bare W(110), acetylacetone (enol) adsorbed, 1.13 nm² cell | r2SCAN+rVV10 | shortest oxygen–tungsten distance, from the molecule to the surface 2.01 Å | shortest carbon–tungsten distance, from the molecule to the surface 2.20 Å | percentage elongation of the most stretched C-O bond of the adsorbate 11 % | adsorbate net charge from Bader analysis -1.36 e